otherwise H-covered Si(110), reaction SiH3Cl(g) → SiH2Cl* + H* (dissociative adsorption) at two top atoms that face each other across a trough (bare Si and bare Si), 1.25 nm² cell by r2SCAN+rVV10 -> difference in zero-point energy between the transition state and the adsorbed state -0.06 eV, ZPE(TS) − ZPE(separated reactants) -0.05 eV, ΔZPE_ads before reaction 0.01 eV, zero-point energy correction to the reaction energy from the separated reactants to the product 0.05 eV